Calculated properties

- CdNaAs in No. 62: PBEsol heat of formation -0.37 eV atom⁻¹
- SrMgAl4 in P6/mmm: r2SCAN heat of formation -0.15 eV atom⁻¹
- RhScLaSi₂ in No. 119: LDA (remark: doubtful: it includes the strain energy of another functional's geometry) heat of formation -0.93 eV atom⁻¹
- Ga₆Zr₁₀N in No. 162: PBEsol heat of formation -0.77 eV atom⁻¹